First-principles data

According to DFT (r2SCAN), BaZnOSe (P63mc) has a ρ_calc of 5.37 g/cm³, a decomposition energy ΔEd (compound minus competing phases) of 38 meV/atom and a cohesion energy of 4.19 eV/atom.
At the r2SCAN+U+rVV10 level, cubic SrF₂ shows a ρ_calc of 4.36 g/cm³. When it is measured, the density is 4.24 g/cm³ (fluorite).
At the DFT (r2SCAN) level, Mo27Si36C (Imm2) (no spin) shows a ρ_calc of 6.91 g/cm³, a cohesion energy of 5.47 eV/atom and a DOS(EF) of 0.248 per eV per atom.
According to DFT (r2SCAN), orthorhombic Sc₃Al₂B₂ (#65) has a ρ_calc of 3.31 g/cm³, a decomposition energy ΔEd (compound minus competing phases) of 25 meV/atom, a cohesion energy of 5.16 eV/atom and a DOS(EF) of 0.30 per eV per atom.
According to optB86b-vdW, trigonal SnGe₂As₃ (#164) has a ρ_calc of 6.42 g/cm³, a decomposition energy ΔEd (compound minus competing phases) of 84 meV/atom and a DOS(EF) of 0.33 per eV per atom.
According to r2SCAN+rVV10, InSb-I has a ρ_calc of 5.67 g/cm³, a decomposition energy ΔEd (compound minus competing phases) of -183 meV/atom and a cohesion energy of 2.92 eV/atom. Experimentally, it has a density of 5.78 g/cm³ (cubic) and a cohesive energy of 2.78 eV per atom (enthalpy of atomisation).
At the r2SCAN+rVV10 level, trigonal YTiSbO₆ (#149) shows a ρ_calc of 5.28 g/cm³, a decomposition energy ΔEd (compound minus competing phases) of 27 meV/atom and a cohesion energy of 6.14 eV/atom.
According to DFT (r2SCAN), orthorhombic BaAg₃Ga₂ (#63) has a ρ_calc of 7.46 g/cm³, a decomposition energy ΔEd (compound minus competing phases) of 26 meV/atom, a cohesion energy of 2.99 eV/atom and a DOS(EF) of 0.46 per eV per atom.